Computed values

- Se in Ta at 600 K: r2SCAN segregation energy at the deepest site -2.887 eV, volume added per dissolved atom -1.562 Å³
- O-doped Pt at 700 K: r2SCAN segregation energy at the deepest site -1.077 eV, volume added per dissolved atom 0.959 Å³
- Sb-doped Pt at 900 K: r2SCAN segregation energy at the deepest site -0.933 eV, volume added per dissolved atom 4.456 Å³